First-principles data

tetragonal MgCdO₂ (P4/mmm, #123) by rev-vdW-DF2 -> density 5.685 g/cm³, average distance from each atom to its closest neighbor 2.116 angstrom, lattice constant a 3.958 angstrom, lattice parameter c 3.146 angstrom, mean Cd-site bond distance (CN = 4) 2.528 angstrom
tetragonal Pt₄AgAuIn₂ (P4/mmm, #123) by DFT (LDA) -> density 17.11 g/cm³, average distance from each atom to its closest neighbor 2.802 angstrom, lattice constant a 4.062 angstrom, lattice parameter c 7.735 angstrom, mean Au-site bond distance (CN = 12) 2.830 angstrom